DFT results

Task: estimate the hybrid DFT (HSE06) result for the Ge_Ga defect in GaNiPd (space group P4/nmm) (1 out of 8).
Answer: ΔE_sub -0.28 eV

Task: estimate the DFT (r2SCAN) result for hexagonal Laves phase V₂Zr.
Answer: mean density of states in a window of roughly ±0.4 eV centred on E_F 1.644 states/eV per atom

Q: What does MS1 give for TiNbZrGe₂ (space group Cmmm) (remark: doubtful: it includes the strain energy of another functional's geometry)?
A: The alloy formation enthalpy from the P4/mbm parent compounds Zr₂TiGe₂ and Nb₂TiGe₂ is 4.797 meV per atom.

Q: What does DFT (PBEsol) give for ordered PtS₀.₅Se₀.₇₅Te₀.₇₅ (space group Pm)?
A: The mean density of states in a window of roughly ±0.4 eV centred on E_F is 0.307 states/eV per atom.

Task: estimate the DFT (r2SCAN) result for the Ga_As (q = 0) defect (site 3 of 5) in Ga₇As₅Sb₂ (space group P1) (28 atoms per supercell, pure elements as reference) (remark: doubtful).
Answer: defect formation enthalpy ΔH_f 1.84 eV

Q: What does MACE-MPA-0 (machine-learned potential) give for La₂MgSiO₆ (space group I4/m) (remark: without LO-TO splitting)?
A: The highest Γ-point phonon frequency is 711 cm^-1.

Q: What does hybrid DFT (HSE06) give for Sc₃Ga₂InN₆ (space group Amm2)?
A: The calculated E_gap is 1.42 eV.

Task: estimate the hybrid DFT (HSE06) result for the V_O (q = 0) defect in WPtSrO₆ (space group P312) (27 atoms per supercell, pure elements as reference).
Answer: defect formation enthalpy ΔH_f 2.06 eV

Q: What does LAK give for In substituting for Ru in RuSn2 (space group I4/mcm) (1 in 8) (remark: doubtful: it includes the strain energy of another functional's geometry)?
A: The ΔE_sub is 0.49 eV.

Q: What does DFT (r2SCAN) give for M'-YTaO4 (space group P2/c)?
A: The median optical transition energy E_med is 9.241 eV.

Task: estimate the DFT-LDA result for the (100) facet of InAg₂MgBa (space group I4̄m2) (9.0-Å-thick slab).
Answer: electron work function 3.47 eV

Task: estimate the hybrid DFT (HSE06) result for the V_Ge (q = 0) defect (next to 2 Ge, 4 Ir and 2 Ni) in NiIrGe₂ (space group Pmc2₁) (periodic cell with 32 atoms).
Answer: mean density of states in a window of roughly ±0.4 eV centred on E_F 0.255 states/eV per atom